DFT results

ordered Sn0.375Ge0.625 [Amm2] / r2SCAN meta-GGA / density of states within about 0.2 eV of the Fermi level: 0.054 states/eV per atom
NbAu2 intermetallic [P6/mmm] / DFT (PBEsol) / density of states within about 0.2 eV of the Fermi level: 0.326 states/eV per atom / mean Fermi velocity: 5.987 10⁵ m/s
Cu2PS4 [I-42m], biaxial ε∥ = +2.4%, (001) plane / r2SCAN meta-GGA / density of states within about 0.2 eV of the Fermi level: 0.820 states/eV per atom / energy relative to the unstrained cell: 0.524 meV/atom / mean in-plane stress, positive in tension: 0.423 GPa
SrMgCu2 intermetallic [R3m], lattice parameters set to SrMgZn2 values / r2SCAN meta-GGA / density of states within about 0.2 eV of the Fermi level: 0.481 states/eV per atom / mean Fermi velocity: 6.486 10⁵ m/s / Drude plasma energy (mean over directions): 5.188 eV / Drude plasma energy (in the basal plane): 5.821 eV / resistivity times mean free path, ρλ (mean over directions): 14.32 10⁻¹⁶ Ω m² / resistivity times mean free path, ρλ (in the basal plane): 12.07 10⁻¹⁶ Ω m²